Calculated properties

PBEsol predicts that the (11-20) surface plane of HfLiGa (space group P-6m2, No. 187) (6.6 Å thick) has a work function of 3.71 eV.
PBEsol gives the (001) surface plane of PtSnS (space group P213, No. 198) (12.2 Å thick) a work function of 4.55 eV.
PBE+D3(BJ)-ATM+SOC gives the (10-10) surface plane of PtSb2 (space group P-3m1, No. 164) (13.8 Å thick) a work function of 4.52 eV.
PBE predicts that the (10-10) surface of TiNbC2 (space group R-3m) (4.5 Å film) has a work function of 4.11 eV.
r2SCAN+D3(BJ) predicts that a slab model of the (100) surface of NaAlSi (approx. thickness 8 Å, Zn instead of the outermost Al) has a work function of 3.92 eV.
PBE gives the (111) surface of Au (space group Fm-3m) (11.8 Å film) a work function of 5.22 eV. Experimentally, it has a work function of 5.31 eV (fcc, (111) face).
PBEsol gives the (010) surface plane of ordered Hf0.5Ti1.5N (space group Amm2, No. 38) (10.4 Å thick) a work function of 3.63 eV.
PBEsol gives the (100) surface plane of NbAsP (space group C2/m, No. 12) (16.1 Å thick) a work function of 4.73 eV.
PBEsol gives P substituting for Se in a sheet of WSe2 (1 in 24) (remark: doubtful: the k-mesh, or the interpolation on it, may be too coarse) a work function of 5.17 eV.
PBE gives the (11-20) surface plane of RhCo (space group P-6m2, No. 187) (9.3 Å thick) a work function of 4.48 eV.
PBE predicts that the (10-10) surface of Zr3CN2 (space group P-3m1) (5.7 Å film) has a work function of 3.56 eV.
r2SCAN predicts that the (100) surface of Li2VO2F (space group C2/m) (8.8 Å film) has a work function of 3.04 eV.
PBE gives the (100) surface of Pt2CuAl6 (space group I4/mmm) (8.3 Å film) a work function of 4.45 eV.
r2SCAN gives a slab model of the (11-20) surface of PdAu (~7 Å thick ({110} of the parent cubic lattice), outermost Pd replaced by Pt) a work function of 5.06 eV.
revPBE predicts that the (010) surface plane of Ti2SiTe6 (space group C2/m, No. 12) (5.4 Å thick) has a work function of 4.57 eV.
PBEsol predicts that the (10-10) surface plane of Ti2NbCN2 (space group P-3m1, No. 164) (10.6 Å thick) has a work function of 3.87 eV.
r2SCAN gives the (11-20) surface plane of 1H-CaAlSi (8.4 Å thick) a work function of 4.21 eV.
PBEsol gives a sheet of WMoO6 (remark: doubtful) a work function of 8.62 eV.
PBE predicts that a slab model of the (110) surface of Cs (approx. thickness 8 Å, Ba instead of the outermost Cs) has a work function of 2.45 eV.
PBEsol predicts that a slab model of the (11-20) surface of Si3C (approx. thickness 8 Å, Sn instead of the outermost Si) has a work function of 4.11 eV.
PBE predicts that the (100) surface plane of ordered LaNiGa1.5Al0.5 (space group Cmmm, No. 65) (8.5 Å thick) has a work function of 3.73 eV.
r2SCAN+SOC gives the (010) surface plane of PtNiSi2 (space group Pmc21, No. 26) (5.9 Å thick) a work function of 4.80 eV.
PBEsol predicts that the (11-20) surface of NbSbF (space group R3m) (6.1 Å film) has a work function of 4.55 eV.
rev-vdW-DF2 predicts that a two-dimensional (2D) nanosheet of FeCl2 (space group R-3m, No. 166) (2-layer) has a work function of 5.69 eV.